Simulation summary

When W3MoTe4Se4 in P3m1 is calculated with r2SCAN+rVV10, the average Bader volume per W atom is 15.3 Å3, the average Bader volume per Mo atom is 15.5 Å3, the average Bader volume per Te atom is 28.6 Å3 and the average Bader volume per Se atom is 25.1 Å3.